| crystal | symmetry | case | method | result |
|---|---|---|---|---|
| TiTe2 | P63mc | sheet, 2 layers | HSE12s+SOC | density of electronic states g(E) within roughly 0.2 eV on either side of the Fermi level 0.307 states/eV per atom |
| (11-20) rhombohedral CuFeSb surface | No. 160 | film 4.1 angstroms in thickness | GGA-PBEsol | density of electronic states g(E) within roughly 0.2 eV on either side of the Fermi level 0.682 states/eV per atom; spin polarization P close to the Fermi level -11.36 %; largest on-site spin moment 2.894 μB |
| (110) tetragonal TiWCr2N2 surface | No. 99 | film 4.1 angstroms in thickness | HSE12+SOC | density of electronic states g(E) within roughly 0.2 eV on either side of the Fermi level 0.300 states/eV per atom |
| (11-20) trigonal Sc2C surface | No. 164 | film 8.2 angstroms in thickness | SOGGA | density of electronic states g(E) within roughly 0.2 eV on either side of the Fermi level 0.845 states/eV per atom |